DFT results

LiGaZrSn2Ta2O13 (space group C2221), interstitial H | derived from the study of a defect (r2SCAN, against HSE06's band edges), and from the study of self-trapping (r2SCAN, with the carrier's self-interaction removed) | reaction energy for replacement of a hole by a proton -1.67 eV